Calculated properties

crystal  space group  system  method  mean outward shift of the defect site's first shell of neighbours [Å]  largest shift of a host atom [Å]
ScGe2SbTe5  P3m1  neutral Sc-on-Ge antisite (site 2 of 2), 36-atom cell  rev-vdW-DF2  -0.048  0.290